Calculated properties

r2SCAN+rVV10 predicts that monoclinic Sr₂CaLaTe₄ (P2/m) has an energy of formation of -1.93 eV/atom.